Ag substituting for Al at the Σ3 (112)[1-10] symmetric tilt grain boundary in CsCl-type RhAl, one solute atom per 0.87 nm² | r2SCAN (remark: not checked against measurements) | segregation energy from a substitutional site in bulk RhAl (negative if bound) (most stable site): -0.42 eV